First-principles data

Crystal, Space group, System, Method, Remark, Result, observed
Tm2InTe, P4/mmm, -, r2SCAN+rVV10, 4f moments left out, max. atomic moment 0.19 μ_B; saturation magnetisation μ_0M_s 0.00 T; magnitude of the spin polarisation P at the Fermi energy 0.00 %; energy gain of the FM state over the most stable alternative spin configuration -11 meV per magnetic atom, -
Ru5Ir4, I4/mmm, (110) surface, DFT (r2SCAN), -, surface energy 3.19 J/m2, -
Mn3FeAl4, I4/mmm, -, DFT (r2SCAN), -, mean energy for a set of vacant lattice sites 1.68 eV, -
ordered Mg0.75Zn0.25Te, P-43m, -, r2SCAN+rVV10, -, elongation of the crystal's equilibrium form 1; flatness of the Wulff construction 1; relative area of the most exposed facet family in the Wulff construction 100 %; ⟨γ⟩_Wulff 0.455 J/m2; formation energy of a 5 nm nanoparticle -0.770 eV/atom; sphericity Ψ of the equilibrium particle shape 0.91, -
cadmium orthogermanate, Pnma, -, DFT (r2SCAN), -, ρ 5.25 g/cm3; energy relative to competing phases 70 meV per atom; E_coh 3.98 eV/atom, "Cd2GeO4 (olivine, Pnma): density 6.4 g/cm³ (direct density measurement)"
Ag16In15AlSe16S16, C2, -, HSEsol, -, net magnetization 0.00 μB/atom, -
ErAl2Si2, P-3m1, -, DFT (r2SCAN), 4f moments left out, net magnetization 0.00 μB/atom, -
SrCo2(AsO4)2, P-1, "point defect V_{O}^{0}, O-rich chemical potentials", r2SCAN+U, -, formation energy 2.46 eV, -
Zr4C3N, R-3m, -, DFT (r2SCAN), -, elongation of the crystal's equilibrium form 1; flatness of the Wulff construction 1; relative area of the most exposed facet family in the Wulff construction 99 %; ⟨γ⟩_Wulff 1.657 J/m2; formation energy of a 5 nm nanoparticle -1.080 eV/atom; sphericity Ψ of the equilibrium particle shape 0.81, -
HoY3Fe4Ge8O28, P1, -, DFT (PBEsol), -, shear modulus G 43 GPa; Young's modulus (Y) 113 GPa, -
chalcopyrite BeGeP2, -, -, a search for surface states (r2SCAN), may differ on a face or cut of like energy, calculated surface electronic gap from a semilocal exchange-correlation functional 0.69 eV, -
K3NbTe4, Pnma, -, r2SCAN+rVV10, no self-trapped carrier was found, STH binding energy 0.00 eV, -